Simulation summary

Formula, Space group, Functional, G-modulus [GPa], Elastic modulus [GPa]
alpha-BaCu2S2, -, r²SCAN+rVV10, 38, 98
Ca2PbSnPo3Te, "Pmmm, orthorhombic", r²SCAN+rVV10, 24, 60
CsNiO2, "C2/m, monoclinic", r2SCAN, 13, 36
GeSi2O6, C2, r2SCAN, 38, 88
Ta2MnFe3, "R-3m, rhombohedral", r2SCAN, 116, 289
orthorhombic InS, -, r²SCAN+rVV10, 21.6, 53.6
Cu4FeTiO6, "C2/m, monoclinic", r²SCAN+U, 38, 102
NaCu3Zn2Ru2O12, "Pn-3, cubic", r²SCAN+U, 82, 214